The H_i-H_i complex in baddeleyite-type hafnium dioxide (N↑ − N↓ equivalent to 1 μB at q = -1 and 0 μB at q = -2, higher-lying local minimum at q = -2) was studied in r2SCAN (remark: one charge is never the lowest (negative U); the pair isn't bound at some charges; the host also self-traps holes; such energies were too low in their lab check), where its Eem^vert (h⁺ capture, initial q = -2) equals 0.84 eV.